| crystal | space group | theory | formation energy [eV per atom] |
|---|---|---|---|
| K8Ba8BiNb7S32 | #6 | HSEsol | -1.5 |
| tantalum niobium indium carbide Ta12Nb12In7C12 | #187 | r2SCAN | -0.6 |